DFT results

Task: estimate the r2SCAN meta-GGA result for NiAs-type AuSn.
Answer: Fermi-level density of states 0.32 per eV per atom

Q: What does r2SCAN meta-GGA give for monoclinic Sc2Fe2Si2C (#12)?
A: The Fermi-level density of states is 0.36 per eV per atom.

Q: What does r2SCAN meta-GGA give for orthorhombic Pu4C2Cl5 (#71)?
A: The Fermi-level density of states is 0.47 per eV per atom.

Task: estimate the r2SCAN meta-GGA result for hexagonal Y2CuSi3 (#191).
Answer: Fermi-level density of states 0.31 per eV per atom

Q: What does r²SCAN+rVV10 give for RbRhNpS3 (P21/m)?
A: The Fermi-level density of states is 0.43 per eV per atom.

Q: What does r2SCAN meta-GGA give for monoclinic Sr2YPtO6 (#14)?
A: The Fermi-level density of states is 0.46 per eV per atom.

Q: What does r2SCAN meta-GGA give for monoclinic Pd2TeSe2 (#11)?
A: The Fermi-level density of states is 0.46 per eV per atom.

Task: estimate the r2SCAN meta-GGA result for orthorhombic Sc12Ni5Sn (#71).
Answer: Fermi-level density of states 0.89 per eV per atom

Q: What does r²SCAN+rVV10 give for orthorhombic CsH2Te (#63)?
A: The Fermi-level density of states is 0.088 per eV per atom.

Q: What does r2SCAN meta-GGA give for monoclinic Ti4IrZn (#12)?
A: The Fermi-level density of states is 0.72 per eV per atom.

Q: What does r2SCAN meta-GGA give for monoclinic Ba8SrAg2 (#12)?
A: The Fermi-level density of states is 1.01 per eV per atom.

Task: estimate the r2SCAN meta-GGA result for hexagonal NiS (#176).
Answer: Fermi-level density of states 0.49 per eV per atom

Task: estimate the r2SCAN meta-GGA result for tetragonal RhPt12Cu3 (#123).
Answer: Fermi-level density of states 0.92 per eV per atom

Q: What does r2SCAN meta-GGA give for monoclinic Au4GaGe (#10)?
A: The Fermi-level density of states is 0.30 per eV per atom.

Task: estimate the r2SCAN meta-GGA result for hexagonal Mg3PtAl3Ge2 (#189).
Answer: Fermi-level density of states 0.18 per eV per atom

Q: What does r2SCAN meta-GGA give for rhombohedral Sc4PdZn2Ga (#166)?
A: The Fermi-level density of states is 0.57 per eV per atom.

Task: estimate the r²SCAN+U+rVV10 result for triclinic TlCoFe2Cl8 (#2).
Answer: Fermi-level density of states 0.64 per eV per atom

Q: What does r2SCAN meta-GGA give for cubic ScNi2 (#227)?
A: The Fermi-level density of states is 0.63 per eV per atom.

Q: What does r²SCAN+rVV10 give for tetragonal Y4SnTe3 (#139)?
A: The Fermi-level density of states is 0.39 per eV per atom.

Q: What does r2SCAN meta-GGA give for monoclinic Zr2TiNiPd3As4 (#6)?
A: The Fermi-level density of states is 0.11 per eV per atom.

Q: What does r2SCAN meta-GGA give for LaCe2RhPd2Pb3 (Amm2)?
A: The Fermi-level density of states is 0.53 per eV per atom.

Q: What does r2SCAN meta-GGA give for Fe11Co5 (P4/mmm)?
A: The Fermi-level density of states is 0.39 per eV per atom.

Q: What does r2SCAN meta-GGA give for Ni2Sc3B2N3 (I4/mmm)?
A: The Fermi-level density of states is 0.31 per eV per atom.

Q: What does r2SCAN meta-GGA give for tetragonal Mn3RhPd12 (#123)?
A: The Fermi-level density of states is 0.78 per eV per atom.

Task: estimate the r²SCAN+rVV10 result for monoclinic Na2AcPaSe4 (#10).
Answer: Fermi-level density of states 0.28 per eV per atom

Task: estimate the r2SCAN meta-GGA result for orthorhombic CaMgSn5 (#65).
Answer: Fermi-level density of states 0.45 per eV per atom

Task: estimate the r2SCAN meta-GGA result for tetragonal LaNbMnGe2 (#119).
Answer: Fermi-level density of states 0.51 per eV per atom

Q: What does r²SCAN+rVV10 give for tetragonal Sn4BiSb5 (#139)?
A: The Fermi-level density of states is 0.43 per eV per atom.

Task: estimate the r2SCAN meta-GGA result for orthorhombic Mg3Ir2P2 (#63).
Answer: Fermi-level density of states 0.26 per eV per atom

Task: estimate the r2SCAN meta-GGA result for HfTa2B4 (Immm).
Answer: Fermi-level density of states 0.13 per eV per atom

Task: estimate the r2SCAN meta-GGA result for tetragonal SrTiAsF (#129).
Answer: Fermi-level density of states 0.21 per eV per atom

Task: estimate the r2SCAN meta-GGA result for tetragonal Y2TiPt3Ga4 (#115).
Answer: Fermi-level density of states 0.62 per eV per atom